formula  symmetry  system  theory  remark  result
Cu2AlSn  P-6m2  -  PBEsol  -  lattice parameter a 3.932 Å; unit-cell edge length c 4.957 Å
Ti4PdPt3Sn4  P-43m  -  r2SCAN  -  average electron effective mass 1.26 m₀
fluorite-type PtAl2  Fm-3m  neutral Pt monovacancy, 48-atom cell, Al-rich  LAK  doubtful: it includes the strain energy of another functional's geometry  defect formation energy 1.16 eV
AgCu7O4  P2/m  neutral Cu monovacancy (site 2 of 4), 24-atom cell, from the pure elements  PET-OMat-S (machine-learned potential)  -  defect formation energy 0.55 eV
LaBiOSe2  P4/nmm  (101) face, 7.9 Å film  PBE+D3(BJ)  doubtful: the gap is so narrow that the bands may be crossed or inverted  computed smallest valence-to-conduction band gap at the same k-point 0.024 eV
SnSeS  Imma  (110) surface, 10.6 Å film  HSE06@PBE  -  computed smallest valence-to-conduction band gap at the same k-point 1.312 eV
zinc-blende CdO  -  (110) face, 5.5 Å film  optB88-vdW  -  ionization energy 5.80 eV
PdNi5  C2/m  Ag substituting for Ni (next to 9 Ni and 3 Pd), 1 in 30  PBEsol  -  density of states N(E) averaged over approximately EF ± 0.4 eV 1.474 states/eV per atom; spin polarisation near the Fermi level -66.04 %; total spin moment per cell 21.21 μB; max. atomic spin moment ms 0.746 μB